Computed values

Q: What does r2SCAN+rVV10 give for Ni<sub>2</sub>Si(100) grown on Cu<sub>2</sub>GeTe<sub>3</sub>(010)?
A: The work of separation is 1.73 J m-2, the shortest nearest-neighbour distance across the interface is 2.37 Å and the work function of Ni<sub>2</sub>Si minus that of Cu<sub>2</sub>GeTe<sub>3</sub> is -0.0452 eV.

Q: What does r2SCAN give for Ti<sub>6</sub>N in P-31m?
A: The formation energy per atom is -0.6 eV per atom.